Calculated properties

PBE gives TiWRuNi (P4mm) a mass per unit volume of 11.34 g cm⁻³, an average nearest-neighbor distance of 2.546 angstrom, a lattice constant a of 3.139 angstrom, a c-axis lattice parameter of 5.820 angstrom and an average of the 14 shortest interatomic distances from the Ni site of 2.807 angstrom.

PBEsol gives InAlSb$_2$ (P3m1) a mass per unit volume of 5.039 g cm⁻³, an average nearest-neighbor distance of 2.706 angstrom, a lattice constant a of 4.465 angstrom, a c-axis lattice parameter of 7.354 angstrom and an average of the 4 shortest interatomic distances from the Sb site of 2.744 angstrom.